* zinc-blende BP in F-43m, interstitial Ni, charge +1, 1 unpaired electron: DFT-r2SCAN (remark: sensitive to a small gap between the defect's levels) stretching force constant between Ni and B (the 4 nearest B) 6.2 eV/Å², stretching force constant between Ni and P (the 2 nearest P) 3.6 eV/Å², stretching force constant between Ni and P (the 3rd to 6th nearest P) 3.0 eV/Å²